The reaction Mo(PhEt)(PhEt·H)* + H2 → MoH(PhEt)(PhEt·H)* + H* (with that H on an atom that held the fragment) on a-TiO2 (4.1 OH/nm²) bearing O-Mo(PhEt)(PhEt·H)* formed by O-H* + Mo(PhEt)2 → O-Mo(PhEt)(PhEt·H)* (1.46 nm² cell) was studied in rev-vdW-DF2//r²SCAN+rVV10 (remark: not checked against measurements; a product has no bond to the surface, and might desorb; one patch of a glass that a learned potential made; other bonds change too; the precursor's own reaction is doubtful), where its energy change of reaction from isolated reactants to adsorbed products equals 0.10 eV.
The reaction O-H* + MoCl5 → O-MoCl4* + HCl at a full inhibitor layer of (dimethylamino)trimethylsilane (bound by SiMe3(NMe2) + H* → SiC3H9* + C2H7N; 3.1 per nm²), less one molecule per cell, on hydroxylated monoclinic HfO2(-111) surface with 2.3 terminal and 2.3 bridging OH groups per nm² (1.31 nm² cell, gas at 10 Pa) was studied in transition-state theory on r²SCAN+rVV10 (remark: not checked against measurements; from a constrained structure, not a true saddle; the reference layer relaxed to a lower form; with estimated vibrations), where its Arrhenius Ea of the reaction from the adsorbed state at 400 °C equals 0.54 eV, its log10(A / s⁻¹) for the reaction from the adsorbed state at 400 °C equals 15.0, its log10(k/s⁻¹) from the adsorbed state at 400 °C equals 11.0 and its log10 of the reaction probability at 400 °C equals -0.2.
HfCl4 adsorbed on Si(110), with one H on each top Si atom (1.25 nm² cell) was studied in ωB97M-V//r²SCAN+rVV10 (remark: not checked against measurements), where its ΔE_ads for the molecularly adsorbed state (negative = stable) equals -0.46 eV.
The reaction RuO4 → RuO3* + O* on pristine Cu(110) (1.08 nm² cell, gas at 10 Pa) was studied in transition-state theory on rev-vdW-DF2//r²SCAN+rVV10 (remark: this method missed its lab check on sticking probabilities; the product can fall back, so it assumes a further step that takes 1 s), where its log10(r_net / s⁻¹) per site at 150 °C, competing reactions neglected equals 3.6, its log10(r_net / s⁻¹) per site at 250 °C, competing reactions neglected equals 3.0, its log10(r_net / s⁻¹) per site at 350 °C, competing reactions neglected equals 2.5 and its log10(r_net / s⁻¹) per site at 450 °C, competing reactions neglected equals 2.2.
The reaction O-H* + Hf(NMe2)4 → O-Hf(NMe2)3* + HNMe2 (Hf(NMe2)4 = tetrakis(dimethylamido)hafnium) at a full inhibitor layer of (dimethylamino)dimethyl(octyl)silane (bound by SiMe2(nOct)(NMe2) + H* → SiC10H23* + C2H7N; 2.8 per nm²) on amorphous SiO2 with 4.1 OH per nm² (1.45 nm² cell) was studied in ωB97M-V//r²SCAN+rVV10 (remark: not checked against measurements; a higher saddle may lie on the way; an unconfirmed saddle; one patch of a glass that a learned potential made; the slab has a lower form), where its ETS − E(separated reactants) equals 1.24 eV and its activation energy from the adsorbed state equals 2.40 eV.
The reaction O-[C8H11O2Si]* + MoO2Cl2 → O-MoO2Cl* + [C8H11O2Si]Cl at a full inhibitor layer of trimethoxy(phenyl)silane (bound by SiPh(OMe)3 + H* → SiC8H11O2* + CH4O; 1.8 per nm²), less one molecule per cell, on amorphous Al2O3 surface with an OH density of 7.2 nm⁻² (1.11 nm² cell) was studied in rev-vdW-DF2//r²SCAN+rVV10 (remark: not checked against measurements; one patch of a glass that a learned potential made; the slab has a lower form), where its energy change of reaction from isolated reactants to adsorbed products equals -0.36 eV.
Tetraisopropoxohafnium adsorbed on pristine Pt(111) (1.67 nm² cell) was studied in rev-vdW-DF2//r²SCAN+rVV10 (remark: this method missed its lab check on desorption; its electronic state is in doubt), where its ΔE_ads for the molecularly adsorbed state (negative = stable) equals -2.28 eV.
The reaction HfCp(NMe2)3 → Hf(C5H5)(NMe2)2* + NMe2* (HfCp(NMe2)3 = (cyclopentadienyl)tris(dimethylamido)hafnium) at a full inhibitor layer of octylphosphonic acid (bound by OctPO3H2 → PC8H18O3* + ½ H2; 5.7 per nm²), less one molecule per cell, on pristine Ru(0001) (1.57 nm² cell, gas at 10 Pa) was studied in transition-state theory on r²SCAN+rVV10 (remark: not checked against measurements; a surface atom is drawn up, over an unknown barrier; from a constrained structure, not a true saddle; the reference layer relaxed to a lower form; with estimated vibrations), where its log10(A / s⁻¹) for the reaction from the adsorbed state at 250 °C equals 8.4 and its log10(k/s⁻¹) from the adsorbed state at 250 °C equals -69.1.